Computed values

compound  space group  functional  result
SrBiO₃  C2/m  r2SCAN  per-atom electron population of the occupied Bi(6s) states 1.4; occupied Bi 6s band centre relative to the VBM -8.96 eV; per-atom electron population of the occupied Bi(6p) states 1.2; occupied Bi 6p band centre relative to the VBM -4.66 eV; per-atom electron population of the occupied O(2p) states 5.1; occupied O 2p band centre relative to the VBM -2.85 eV
CaMgBi  I4/mmm  r2SCAN+rVV10  per-atom electron population of the occupied Bi(6s) states 1.8; EF-referenced center of mass of the occupied Bi 6s partial DOS -11.20 eV; per-atom electron population of the occupied Bi(6p) states 4.9; EF-referenced center of mass of the occupied Bi 6p partial DOS -2.63 eV
Co₆Ge₂C  P4/mmm  r2SCAN  per-atom electron population of the occupied Co(3d) states 7.8; EF-referenced center of mass of the occupied Co 3d partial DOS -2.48 eV; per-atom electron population of the occupied Ge(4s) states 1.5; EF-referenced center of mass of the occupied Ge 4s partial DOS -10.07 eV; per-atom electron population of the occupied Ge(4p) states 3.1; EF-referenced center of mass of the occupied Ge 4p partial DOS -4.83 eV
PdPtSn₂  P2₁/m  r2SCAN  per-atom electron population of the occupied Sn(5p) states 2.4; EF-referenced center of mass of the occupied Sn 5p partial DOS -3.76 eV